DFT results

1. ZrO<sub>2</sub>(-111) (monoclinic), bare then modified, O ⟶ 2 Cl at 5.3 nm⁻², recoil ejection of ZrCl3 from the surface, kick along the outward normal to the group ZrCl3 as a whole, which has 3 Zr-Cl bonds to the surface and whose Zr lies 1.59 Å below the highest atom, 1.33 nm² cell at 0 K, one trajectory after a recoil of 2.031 eV, the departing fragment being the kicked atoms with any ligands that hung on them, less any that have broken away: r²SCAN molecular dynamics (remark: may be off, as the trajectory didn't conserve energy well) F<sub>max</sub>, restoring force on the departing fragment 2.33 eV/Å, rise of the departing fragment at the peak restoring force 0.83 angstrom
2. α-quartz SiO2(0001) with 9.7 geminal silanols per nm², then modified (OH replaced by Cl: 6.3 per nm²), recoil ejection of SiCl2 from the surface, kick along the outward normal to the group SiCl2 as a whole, which has 2 Si-O bonds to the surface and whose Si lies 3.86 Å below the highest atom, 1.44 nm² cell at 0 K, one trajectory after a recoil of 27.9 eV, the departing fragment being the kicked atoms with any ligands that hung on them, less any that have broken away: r²SCAN molecular dynamics F<sub>max</sub>, restoring force on the departing fragment 8.81 eV/Å, rise of the departing fragment at the peak restoring force 0.95 angstrom
3. initially bare Al(100), then modified (added F: 3.1 per nm²), recoil ejection of AlF from the surface, kick along the outward normal to the group AlF as a whole, which has 3 Al-F bonds to the surface and whose Al lies 1.62 Å below the highest atom, 1.27 nm² cell at 0 K, one trajectory after a recoil of 8.665 eV, the departing fragment being the kicked atoms with any ligands that hung on them, less any that have broken away: r²SCAN molecular dynamics F<sub>max</sub>, restoring force on the departing fragment 6.47 eV/Å, rise of the departing fragment at the peak restoring force 0.76 angstrom
4. initially bare amorphous HfO<sub>2</sub>, with O replaced by 2 Br at 2.5 per nm², recoil ejection of Hf from the surface, kick along the outward normal to the Hf atom, which has 3 Hf-O and 4 Hf-Br bonds to the surface and lies 1.62 Å below the highest atom, 1.19 nm² cell at 0 K, one trajectory after a recoil of 12.24 eV, the departing fragment being the kicked atoms with any ligands that hung on them, less any that have broken away: r²SCAN molecular dynamics (remark: may be off, as the trajectory didn't conserve energy well; a learned potential made the glass) F<sub>max</sub>, restoring force on the departing fragment 7.94 eV/Å, rise of the departing fragment at the peak restoring force 0.90 angstrom